Calculated properties

V_O with added H near the a-HfO<sub>2</sub>/a-InGaZn<sub>4</sub>O<sub>7</sub> interface, z = 2.7 Å into amorphous InGaZn<sub>4</sub>O<sub>7</sub>, with z = 0 at interface 1 | DFT-HSE06 (remark: one site in one model; one charge is only metastable; the glass itself may hold the carrier; the passivant doesn't stay bonded at the defect; includes a wider rearrangement of the stack; this method missed its lab check) | (+3/+1) charge transition level above the VBM of amorphous InGaZn<sub>4</sub>O<sub>7</sub>: 2.75 eV
H_i near the a-Al<sub>2</sub>O<sub>3</sub>/a-InGaZn<sub>4</sub>O<sub>7</sub> interface, distance to interface 2 = 2.1 Å, in a-InGaZn<sub>4</sub>O<sub>7</sub>, CN(O) = 1 at q = +1, CN(O) = 1 at q = -1 | DFT-r2SCAN (remark: one site in one model; one charge is only metastable; the glass itself may hold the carrier; includes a wider rearrangement of the stack; the H stays a proton, with its electrons on the stack's own atoms; not converged with the cell's size; its depth differs with its charge; the same calculation in HSE06 missed its lab check) | (+1/-1) charge transition level above the VBM of amorphous InGaZn<sub>4</sub>O<sub>7</sub>: 2.14 eV